## monoclinic PbTi3O7 (P2_1/m)
hybrid DFT (HSE06) results
net magnetic moment μ: 0.00 μ_B/atom

## AuGaTeS (Pna21)
DFT (r2SCAN) results
net magnetic moment μ: 0.00 μ_B/atom

## cubic Rb4HgGa12Sb6P4 (I-43m)
DFT (r2SCAN) results
net magnetic moment μ: 0.00 μ_B/atom

## orthorhombic CsTiNbO5 (Pnma)
HSE06+D3 results
net magnetic moment μ: 0.00 μ_B/atom

## cubic IrPS (P2_13)
DFT (r2SCAN) results
net magnetic moment μ: 0.00 μ_B/atom

## rhombohedral Pb3Bi3InTe8 (R-3m)
r2SCAN+rVV10 results
net magnetic moment μ: 0.00 μ_B/atom

## orthorhombic Zn2AsP (P2_12_12_1)
r2SCAN+rVV10 results
net magnetic moment μ: 0.00 μ_B/atom

## tetragonal Co3ZnSi2 (P4/mmm)
DFT (r2SCAN) results
net magnetic moment μ: 0.29 μ_B/atom

## tetragonal MgSb2 (I4_122)
DFT (r2SCAN) results
net magnetic moment μ: 0.00 μ_B/atom

## trigonal KLaCd2Te4 (P-3m1)
r2SCAN+rVV10 results
net magnetic moment μ: 0.00 μ_B/atom

## LiNbRhGa (F-43m)
DFT (r2SCAN) results
net magnetic moment μ: 0.00 μ_B/atom

## hexagonal Na3BSe3 (P6_3/m)
hybrid DFT (HSE06) results
net magnetic moment μ: 0.00 μ_B/atom

## CuAl2-type Zr2Fe
DFT (r2SCAN) results
net magnetic moment μ: 0.52 μ_B/atom

## monoclinic CaB6O4N4 (C2/c)
hybrid DFT (HSE06) results
net magnetic moment μ: 0.00 μ_B/atom

## Y2WO6 (P212121)
hybrid DFT (HSE06) results
net magnetic moment μ: 0.00 μ_B/atom

## pyrochlore Lu2Ti2O7 (Fd-3m)
DFT (r2SCAN) results
net magnetic moment μ: 0.00 μ_B/atom